{"compound": "tetragonal NaNbO3", "space_group": "P4/mbm", "system": "(100) biaxial strain, ε = -0.5%", "method": "PBEsol", "remark": "doubtful", "mh* (harmonic average over directions) [m0]": 1.624}
{"compound": "zinc blende SiSn", "system": "uniaxial strain ε = +1% along [111]", "method": "rSCAN", "mh* (harmonic average over directions) [m0]": 0.102, "E(ε) − E(0) [meV per atom]": 1.039, "uniaxial stress (tension positive) [GPa]": 1.212}
{"compound": "ScInGa2O6", "space_group": "R3", "system": "+0.75% biaxial strain in the (0001) plane", "method": "r²SCAN", "remark": "doubtful", "mh* (harmonic average over directions) [m0]": 2.742}
{"compound": "SiSe2", "space_group": "I-42d", "system": "keeping the GeSe2 lattice", "method": "r²SCAN", "mh* (harmonic average over directions) [m0]": 1.227}
{"compound": "Pb4Sn2Nb2O13", "space_group": "Imm2", "method": "revTPSS", "mh* (harmonic average over directions) [m0]": 1.133}
{"compound": "cubic Y2O3", "space_group": "Ia-3", "method": "mBJ", "remark": "doubtful", "mh* (harmonic average over directions) [m0]": 3.734}
{"compound": "CaCl2", "space_group": "P42/mnm", "method": "WC", "mh* (harmonic average over directions) [m0]": 2.128}
{"compound": "Na3Cl2I", "space_group": "P-6m2", "method": "LDA", "mh* (harmonic average over directions) [m0]": 0.594, "G_VRH [GPa]": 9.73, "Young's modulus E in the Hill approximation [GPa]": 26.04, "elastic stiffness c11 [GPa]": 44.32, "elastic stiffness c12 [GPa]": 19.00}
{"compound": "BaSr2Ti2SnO9", "space_group": "P3m1", "system": "(11-20) biaxial strain, ε = +3%", "method": "rSCAN", "mh* (harmonic average over directions) [m0]": 1.302}
{"compound": "GaAl2NP2", "space_group": "I-4m2", "method": "r²SCAN", "mh* (harmonic average over directions) [m0]": 0.312}
{"compound": "MgZnO2", "space_group": "P3m1", "system": "(10-10) biaxial strain, ε = -1%", "method": "PBEsol", "remark": "doubtful", "mh* (harmonic average over directions) [m0]": 0.743}
{"compound": "PbMg3S4", "space_group": "R3m", "system": "at p = 2 GPa", "method": "BLYP", "remark": "doubtful", "mh* (harmonic average over directions) [m0]": 2.189}
{"compound": "ScBi2GaO6", "space_group": "R-3", "system": "(0001) biaxial strain, ε = -2%", "method": "r²SCAN", "remark": "doubtful", "mh* (harmonic average over directions) [m0]": 1.638}
{"compound": "Zr2SiGe3N8", "space_group": "Cm", "method": "GLLB-SC", "remark": "doubtful", "mh* (harmonic average over directions) [m0]": 0.616}
{"compound": "Zn3SeTe2", "space_group": "I-4m2", "system": "uniaxial strain ε = -1.2% along [001]", "method": "PBEsol", "mh* (harmonic average over directions) [m0]": 0.187, "E(ε) − E(0) [meV per atom]": 0.502, "uniaxial stress (tension positive) [GPa]": -0.508}
{"compound": "AlGaO3", "space_group": "R3c", "system": "+1.2% biaxial strain in the (0001) plane", "method": "r²SCAN", "mh* (harmonic average over directions) [m0]": 1.656, "E(ε) − E(0) [meV per atom]": 4.431, "mean in-plane stress (negative in compression) [GPa]": 6.440}
{"compound": "Mg4TeSe3", "space_group": "P-43m", "method": "PBEsol", "mh* (harmonic average over directions) [m0]": 0.462}
{"compound": "Cd2HgF6", "space_group": "P-3m1", "method": "r²SCAN", "remark": "doubtful", "mh* (harmonic average over directions) [m0]": 2.909}
{"compound": "SnGe2SiO8", "space_group": "Pmmm", "system": "uniaxial strain ε = -2% along [010]", "method": "PBE", "mh* (harmonic average over directions) [m0]": 1.541, "E(ε) − E(0) [meV per atom]": 5.271, "uniaxial stress (tension positive) [GPa]": -8.007}
{"compound": "GaIn2BN4", "space_group": "Pm", "method": "PBE", "mh* (harmonic average over directions) [m0]": 0.279}
{"compound": "Ta2O5", "space_group": "Pmm2", "system": "+1% uniaxial strain along [001]", "method": "PBEsol", "mh* (harmonic average over directions) [m0]": 1.874, "E(ε) − E(0) [meV per atom]": 1.178, "uniaxial stress (tension positive) [GPa]": 3.168}
{"compound": "layered LiNbO2", "method": "PBEsol", "mh* (harmonic average over directions) [m0]": 0.635}
{"compound": "alarsite (AlAsO4)", "method": "rSCAN", "remark": "doubtful", "mh* (harmonic average over directions) [m0]": 4.005}
{"compound": "InF3", "space_group": "Pm-3m", "method": "TASK", "remark": "doubtful", "mh* (harmonic average over directions) [m0]": 0.731}